wurtzite GaN (P63mc), Ca on Ga's site, with the pure elements as reservoirs / r2SCAN with HSE06 band edges (remark: not converged with the cell's size; not checked against measurements) / defect formation energy E^f for a mid-gap Fermi level: 1.25 eV / thermodynamically stable charge state at E_F = E_VBM + E_g/2: -1 e
InN, Ta_In, with the pure elements as reservoirs / rev-vdW-DF2 with HSE06 band edges (remark: an unsure finite-size correction; not checked against measurements) / defect formation energy E^f for a mid-gap Fermi level: -4.80 eV / thermodynamically stable charge state at E_F = E_VBM + E_g/2: 2 e
GaInZnO4 (R3m), Li_i, with the pure elements as reservoirs / rev-vdW-DF2 with HSE06 band edges (remark: a lower state may be missing; not checked against measurements) / defect formation energy E^f for a mid-gap Fermi level: -2.10 eV / thermodynamically stable charge state at E_F = E_VBM + E_g/2: 1 e
α-SnO, La_Sn, with the pure elements as reservoirs / r2SCAN+rVV10 with HSE06 band edges (remark: an unsure finite-size correction; not checked against measurements) / defect formation energy E^f for a mid-gap Fermi level: -3.87 eV / thermodynamically stable charge state at E_F = E_VBM + E_g/2: 1 e